{"formula": "monoclinic Ti2TaTe6", "sg": "C2/m", "xc": "r²SCAN+rVV10", "mean Bader effective charge Q_B of Ti [e]": 1.46, "mean Bader effective charge Q_B of Ta [e]": 1.37, "mean Bader effective charge Q_B of Te [e]": -0.72}
{"formula": "hexagonal Sc4AuZnC2", "sg": "P-6m2", "xc": "DFT-r2SCAN", "mean Bader effective charge Q_B of Sc [e]": 1.65, "mean Bader effective charge Q_B of Au [e]": -1.17, "mean Bader effective charge Q_B of Zn [e]": -1.00, "mean Bader effective charge Q_B of C [e]": -2.22}
{"formula": "monoclinic PrCo2Ga", "sg": "P2/m", "xc": "DFT-r2SCAN", "mean Bader effective charge Q_B of Pr [e]": 1.33, "mean Bader effective charge Q_B of Co [e]": -0.53, "mean Bader effective charge Q_B of Ga [e]": -0.28}
{"formula": "triclinic C30H16N4", "sg": "P-1", "xc": "r²SCAN+rVV10", "mean Bader effective charge Q_B of C [e]": 0.12, "mean Bader effective charge Q_B of H [e]": 0.08, "mean Bader effective charge Q_B of N [e]": -1.23}
{"formula": "monoclinic Y5SbSe5", "sg": "C2/m", "xc": "r²SCAN+rVV10", "mean Bader effective charge Q_B of Y [e]": 1.81, "mean Bader effective charge Q_B of Sb [e]": -1.86, "mean Bader effective charge Q_B of Se [e]": -1.44}
{"formula": "Y12Ga9Ge11", "sg": "Amm2", "xc": "DFT-r2SCAN", "mean Bader effective charge Q_B of Y [e]": 1.58, "mean Bader effective charge Q_B of Ga [e]": -0.72, "mean Bader effective charge Q_B of Ge [e]": -1.13}
{"formula": "Fr2BeTe2", "sg": "Ibam", "xc": "r²SCAN+rVV10", "mean Bader effective charge Q_B of Fr [e]": 0.75, "mean Bader effective charge Q_B of Be [e]": 1.52, "mean Bader effective charge Q_B of Te [e]": -1.51}
{"formula": "tetragonal LaPd2Zn2", "sg": "I4/mmm", "xc": "DFT-r2SCAN", "mean Bader effective charge Q_B of La [e]": 1.60, "mean Bader effective charge Q_B of Pd [e]": -0.98, "mean Bader effective charge Q_B of Zn [e]": 0.18}
{"formula": "orthorhombic Cu14AuGe", "sg": "Amm2", "xc": "DFT-r2SCAN", "mean Bader effective charge Q_B of Cu [e]": 0.04, "mean Bader effective charge Q_B of Au [e]": -0.62, "mean Bader effective charge Q_B of Ge [e]": 0.10}
{"formula": "Zr2Rh5Si", "sg": "Pbam", "xc": "DFT-r2SCAN", "mean Bader effective charge Q_B of Zr [e]": 1.75, "mean Bader effective charge Q_B of Rh [e]": -0.78, "mean Bader effective charge Q_B of Si [e]": 0.43}
{"formula": "Fe7Ga3", "sg": "C2/m", "xc": "DFT-r2SCAN", "mean Bader effective charge Q_B of Fe [e]": 0.05, "mean Bader effective charge Q_B of Ga [e]": -0.11}
{"formula": "hexagonal Sc3RuPd2Ga3", "sg": "P-62m", "xc": "DFT-r2SCAN", "mean Bader effective charge Q_B of Sc [e]": 1.57, "mean Bader effective charge Q_B of Ru [e]": -1.11, "mean Bader effective charge Q_B of Pd [e]": -1.45, "mean Bader effective charge Q_B of Ga [e]": -0.23}
{"formula": "tetragonal Ag15Nb2V3S20", "sg": "P-42m", "xc": "r²SCAN+rVV10", "mean Bader effective charge Q_B of Ag [e]": 0.42, "mean Bader effective charge Q_B of Nb [e]": 1.80, "mean Bader effective charge Q_B of V [e]": 1.55, "mean Bader effective charge Q_B of S [e]": -0.73}
{"formula": "tetragonal Pb2Cu(OH)2Br3", "sg": "I41/acd", "xc": "r²SCAN+rVV10", "mean Bader effective charge Q_B of Pb [e]": 1.36, "mean Bader effective charge Q_B of Cu [e]": 0.51, "mean Bader effective charge Q_B of O [e]": -1.24, "mean Bader effective charge Q_B of H [e]": 0.58, "mean Bader effective charge Q_B of Br [e]": -0.63}
{"formula": "orthorhombic SrV2O4", "sg": "Pmmn", "xc": "r²SCAN+U", "mean Bader effective charge Q_B of Sr [e]": 1.62, "mean Bader effective charge Q_B of V [e]": 1.90, "mean Bader effective charge Q_B of O [e]": -1.36}
{"formula": "rhombohedral Ca3Pt2", "sg": "R-3", "xc": "DFT-r2SCAN", "mean Bader effective charge Q_B of Ca [e]": 1.31, "mean Bader effective charge Q_B of Pt [e]": -1.97}
{"formula": "monoclinic RhPt2Bi4", "sg": "C2/m", "xc": "DFT-r2SCAN", "mean Bader effective charge Q_B of Rh [e]": -0.42, "mean Bader effective charge Q_B of Pt [e]": -0.83, "mean Bader effective charge Q_B of Bi [e]": 0.52}
{"formula": "C2H8ClN5O", "sg": "P-1", "xc": "r²SCAN+rVV10", "mean Bader effective charge Q_B of C [e]": 1.41, "mean Bader effective charge Q_B of H [e]": 0.49, "mean Bader effective charge Q_B of O [e]": -1.24, "mean Bader effective charge Q_B of N [e]": -0.94, "mean Bader effective charge Q_B of Cl [e]": -0.76}
{"formula": "Zr2MnRh", "sg": "Fm-3m", "xc": "DFT-r2SCAN", "mean Bader effective charge Q_B of Zr [e]": 1.31, "mean Bader effective charge Q_B of Mn [e]": -0.66, "mean Bader effective charge Q_B of Rh [e]": -1.95}
{"formula": "tetragonal Fr2CuF6", "sg": "I4/mmm", "xc": "DFT-r2SCAN", "mean Bader effective charge Q_B of Fr [e]": 0.96, "mean Bader effective charge Q_B of Cu [e]": 1.81, "mean Bader effective charge Q_B of F [e]": -0.62}
{"formula": "BaPdGe2", "sg": "R-3m", "xc": "DFT-r2SCAN", "mean Bader effective charge Q_B of Ba [e]": 1.23, "mean Bader effective charge Q_B of Pd [e]": -0.67, "mean Bader effective charge Q_B of Ge [e]": -0.28}
{"formula": "monoclinic Y5HfAs6", "sg": "C2/m", "xc": "DFT-r2SCAN", "mean Bader effective charge Q_B of Y [e]": 1.80, "mean Bader effective charge Q_B of Hf [e]": 1.88, "mean Bader effective charge Q_B of As [e]": -1.81}
{"formula": "rhombohedral SbAs3", "sg": "R-3m", "xc": "r²SCAN+rVV10", "mean Bader effective charge Q_B of Sb [e]": 0.40, "mean Bader effective charge Q_B of As [e]": -0.13}
{"formula": "Mn3B", "sg": "Cmcm", "xc": "DFT-r2SCAN", "mean Bader effective charge Q_B of Mn [e]": 0.38, "mean Bader effective charge Q_B of B [e]": -1.13}
{"formula": "cubic HfFeRuSi", "sg": "F-43m", "xc": "DFT-r2SCAN", "mean Bader effective charge Q_B of Hf [e]": 1.54, "mean Bader effective charge Q_B of Fe [e]": -0.34, "mean Bader effective charge Q_B of Ru [e]": -1.15, "mean Bader effective charge Q_B of Si [e]": -0.05}
{"formula": "cubic KLi4Cu3F12", "sg": "Im-3", "xc": "DFT-r2SCAN", "mean Bader effective charge Q_B of K [e]": 0.89, "mean Bader effective charge Q_B of Li [e]": 0.92, "mean Bader effective charge Q_B of Cu [e]": 1.45, "mean Bader effective charge Q_B of F [e]": -0.74}
{"formula": "tetragonal SrAuZn2Si", "sg": "I4mm", "xc": "DFT-r2SCAN", "mean Bader effective charge Q_B of Sr [e]": 1.41, "mean Bader effective charge Q_B of Au [e]": -1.18, "mean Bader effective charge Q_B of Zn [e]": 0.18, "mean Bader effective charge Q_B of Si [e]": -0.57}
{"formula": "triclinic BaGa2(P2O7)2", "sg": "P-1", "xc": "DFT-r2SCAN", "mean Bader effective charge Q_B of Ba [e]": 1.71, "mean Bader effective charge Q_B of Ga [e]": 2.15, "mean Bader effective charge Q_B of P [e]": 3.89, "mean Bader effective charge Q_B of O [e]": -1.54}
{"formula": "cubic CaYCo4", "sg": "F-43m", "xc": "DFT-r2SCAN", "mean Bader effective charge Q_B of Ca [e]": 1.21, "mean Bader effective charge Q_B of Y [e]": 1.48, "mean Bader effective charge Q_B of Co [e]": -0.67}
{"formula": "cubic InN", "sg": "F-43m", "xc": "DFT-r2SCAN", "mean Bader effective charge Q_B of In [e]": 1.53, "mean Bader effective charge Q_B of N [e]": -1.53}
{"formula": "TiIr", "sg": "P4/mmm", "xc": "DFT-r2SCAN", "mean Bader effective charge Q_B of Ti [e]": 1.54, "mean Bader effective charge Q_B of Ir [e]": -1.54}
{"formula": "hexagonal SrIrAl9", "sg": "P63/mmc", "xc": "DFT-r2SCAN", "mean Bader effective charge Q_B of Sr [e]": 1.34, "mean Bader effective charge Q_B of Ir [e]": -5.42, "mean Bader effective charge Q_B of Al [e]": 0.45}